DFT results

r²SCAN predicts that TiNb5CoNi5 (Imm2) (remark: doubtful: the cell and its end members may not have kept one structure) has an energy of mixing from TiNb5Co6 and TiNb5Ni6 in the Immm structure of 4.927 meV/atom.